Calculated properties

According to r2SCAN+rVV10, the reaction Mg-O + HF → Mg-F + H-O of one molecule with one Mg-O bond in MgSiO3 glass (at one 2.03 Å bond picked as typical, with the attacked Mg bonded to 5 O, and the leaving O to 1 Si and 2 Mg at angles of 121° and 124° to the bond, in the product) (remark: a learned potential made the glass; other bonds change too; the molecule falls apart with no barrier; the attacked bond doesn't fully break) has a Bader atomic charge Q of the attacked magnesium centre of 1.70 e, a q_Bader(leaving O) of -1.54 e, a partial charge (Bader) on the molecule's F of -0.83 e and a Bader charge on the transferred H atom of 0.67 e.